Calculated properties

Formula & Symmetry & System & Method & Remark & Result \\
\hline
BrClGe & Pmn2$_1$, No. 31 & Sb$_{\mathrm{Ge}}$ defect, 1 in 8 & HSE06 & - & calculated HOMO-LUMO gap 0.987 eV; net spin magnetisation per cell 1 μ_B; maximum local spin moment 0.466 μ_B \\
titanium(II) telluride & I4$_1$md, No. 109 & neutral Vac$_{\mathrm{Ti}}$ defect, 36-atom cell & PBEsol & - & calculated HOMO-LUMO gap 0.000 eV \\
CuO$_7$Rb$_4$Si$_2$ & P$\bar{1}$, No. 2 & neutral Rb$_{\mathrm{i}}$ defect, 28-atom cell & r²SCAN & - & calculated HOMO-LUMO gap 0.670 eV \\
ε-molybdic anhydride & - & Bi$_{\mathrm{Mo}}$ defect, 1 in 8 & rVV10 & - & calculated HOMO-LUMO gap 0.157 eV \\
AlLiP$_2$S$_6$ & - & Se$_{\mathrm{P}}$ defect in a sheet, 1 in 8 & HSE06 & - & calculated HOMO-LUMO gap 1.427 eV; net spin magnetisation per cell 1 μ_B; maximum local spin moment 0.344 μ_B \\
AsP & P21/m & Sb substituting for As, 1 in 16 & HSE06+D3(BJ) & doubtful: it relaxed to a cell whose proportions differ from the given one's by over 8% & calculated HOMO-LUMO gap 0.000 eV \\
AlN$_3$Ti$_4$ & P6$_3$/mmc, No. 194 & Pd$_{\mathrm{Al}}$ defect, 25% Pd & WC & - & calculated HOMO-LUMO gap 0.000 eV \\
BiOS$_2$Sb & P4/nmm, No. 129 & P$_{\mathrm{S}}$ defect (1-fold site), 5% P & mTASK & - & calculated HOMO-LUMO gap 0.000 eV \\
Ag$_2$Ga$_2$S$_3$Te & C2, No. 5 & As$_{\mathrm{S}}$ defect (site 1 of 2), 1 in 12 & HSE06 & - & calculated HOMO-LUMO gap 0.000 eV; maximum local spin moment 0.272 μ_B \\
ordered HfS0.25Se0.25Te1.5 & Pm & indium replacing hafnium (site 2 of 4), In doping level: 25% & HSE06+D3(BJ) & - & calculated HOMO-LUMO gap 0.000 eV \\
zero-dimensional perovskite tetracesium lead hexabromide & - & Ga$_{\mathrm{Pb}}$ defect, 1 in 4 & DD-RSH-CAM & - & calculated HOMO-LUMO gap 2.555 eV; net spin magnetisation per cell 1 μ_B; maximum local spin moment 0.426 μ_B \\
Bi3InSe6 & Cm & Ti substituting for Bi (site 2 of 3), 1 in 9 & r2SCAN0 & - & calculated HOMO-LUMO gap 1.799 eV; net spin magnetisation per cell 1 μ_B; maximum local spin moment 0.944 μ_B \\